Computed values

DFT-HSE06 predicts that Cd4Mg2SeTe5 [P3m1] has a theoretical smallest direct gap of 1.478 eV.
DFT-HSE06 gives MgP4O8 [P-1] a volume of 13 Å³/atom.
Experimentally, unstrained BN (h-BN, P63/mmc) has a band gap of 6.1 eV. MN15-L predicts that wurtzite boron nitride (-4.5% uniaxial strain along [11-20]) has a theoretical band gap of 5.0 eV.
Measurements on Sr2SiO4 (phase not stated) find a refractive index of 1.732 (at 589 nm, middle principal value). HSE06+BSE predicts that distrontium silicate [I4/mmm] has a refractive index at 589 nm with excitons of 2.002.
DFT-r2SCAN gives LaNiBi [F-43m] a volume of 25 Å³/atom.
optB88-vdW gives LaAuZn2Sn intermetallic [Imm2] a density of states within about 0.2 eV of the Fermi level of 0.366 states/eV per atom.
DFT-PBEsol gives Al2In4NSbAs4 [Pm] a bulk modulus of 63 GPa.
DFT-r2SCAN gives divanadium hydride [C222] an electron-phonon coupling constant λ of 0.490 and an electrons' mean free path at 300 K of 5.257 nm.
MACE-MPA-0 (machine-learned potential) predicts that the scandium zinc oxide Sc2ZnO4 [R3m] (remark: without LO-TO splitting) has a highest zone-center phonon of 608 cm-1.
PBEsol+D3(BJ) predicts that In3ZnAsTe4 [P1] has a volume of 30 Å³/atom.
DFT-r2SCAN gives Zn3BeSe3Te [R3m] a volume of 23 Å³/atom.
r2SCAN+rVV10 gives SnBr2 [C2/m] a volume of 31 Å³/atom.
DFT-HSE06 gives TiCoIrSn intermetallic [I-4m2] (remark: doubtful: the average over energy may be far from the value at the Fermi level itself, and can even change the other way) a density of states within about 0.2 eV of the Fermi level of 0.084 states/eV per atom.
r2SCANh predicts that the strontium tin nitride SrSn2N2 [R-3m] (on the lattice of CaSn2N2) has a theoretical band gap of 1.6 eV.
DFT-HSE06 predicts that MoCu3 intermetallic [Pm-3m] (on the lattice of MoZn3) has a magnetic moment of 0.8 μB/atom.
rev-vdW-DF2 predicts that HgCdSTe [R3m] (-2.4% biaxial strain in the (10-10) plane) has a theoretical band gap of 0.0 eV.